At the DFT (r2SCAN) level, ordered Mg0.5Cd0.5B12C2 in No. 44 shows an average volume per atom of 7.4 Å^3/atom.